First-principles data

Within PBEsol ΔSCF on r2SCAN+rVV10 geometries, a C atom (in C2H5; bonded to 3 H and C) of reacted ZnEt2 (split into C2H5Zn (on Ir) and C2H5 (on Ir)) on adsorbate-free Ir (111) facet (surface concentration Γ = 0.98 nm⁻²) (remark: not checked against measurements; other products may be lower) is found to have a shift in carbon 1s binding energy from that of C bonded to 3 H and C in diethylzinc (DEZ) vapor, once the pre-adsorption surface work function is added of -1.30 eV. amorphous gallium zinc oxide (Ga:Zn = 5:1) with self-trapped holes forming a peroxide defect of charge +2 (in the few-Å vicinity of a VBM O atom, initially threefold coordinated (Ga 1.88 Å, Ga 1.91 Å, Zn 1.92 Å)) was studied in HSE06 hybrid DFT (remark: a learned potential made the glass; not checked against measurements, and a related check on crystals missed; a single hole may be bound too weakly; one site in one model), where its effective electron–electron correlation energy U equals -0.78 eV. lanthanum iridium silicide (LaIrSi) (#198) (DFT-r2SCAN optimised crystal structure) was studied in LAK, where its ρ₀λ figure of merit in the constant-mean-free-path approximation equals 34.0 ×10⁻¹⁶ Ω m². Within LAK, O-for-N substitution in the TiN(001)/a-HfO2/TiN(001) stack (excess O: 5.2 nm⁻²) (electrode site coordinated to 6 Ti, 4.3 Å in from interface 1, density per area 8.6×10¹³ cm⁻²) (remark: one site in one model) is found to have a net atomic charge of O from Bader analysis of -1.48 e.